Computed values

* Rh6Li3SiGe2 in #71: TM (remark: doubtful: the cell isn't fully relaxed) density of states within about 0.4 eV of the Fermi level 0.265 states/eV per atom, energy of mixing from LiRh2Ge and LiRh2Si in the Fm-3m structure 1.886 meV/atom
* MgHg4SeTe4 in R3m: LDA (remark: doubtful: it includes the strain energy of another functional's geometry) formation energy -0.28 eV/atom
* SrCaPd2Ga2 in P-3m1, on the lattice of SrCaAu2Ga2: HSE06 (remark: without LO-TO splitting) highest zone-center phonon 202 cm-1
* YMgNO in #26: r²SCAN computed smallest direct gap 1.973 eV
* TiTaC in #59: LDA computed band gap 0.00 eV
* InBPAs in #25: HSE06 (remark: doubtful) computed smallest direct gap 0.671 eV
* Rb2CdSnBr6 in R3: PBEsol hole mass (harmonic mean over directions) 0.632 m_e
* ZrHfS2Te2 in #8, +1% biaxial strain in the (100) plane: rVV10 volume 27.9 Å³/atom